* TlInSe2 (space group R-3m), (10-14) surface: r²SCAN surface energy 0.2 J/m²
* orthorhombic Bi2O3 (space group Iba2, no. 45): a fit to the RPA's screening (on r2SCAN's bands) inverse range of the screening 1.29 Å⁻¹